Computed values

- ScGaAl2N4 [P4mm], -2% uniaxial strain along [100]: PBE lowest optical phonon frequency at Γ (imaginary shown as negative) 148.9 cm-1
- SiGe [Ama2]: LDA lowest optical phonon frequency at Γ (imaginary shown as negative) 72.08 cm-1
- TaHf2CN2 [#6]: PET-MAD-S 1.6 (machine-learned potential) lowest optical phonon frequency at Γ (imaginary shown as negative) 93.76 cm-1
- Ti5ZrN6 [#12]: GFN1-xTB (tight binding) lowest optical phonon frequency at Γ (imaginary shown as negative) 122.8 cm-1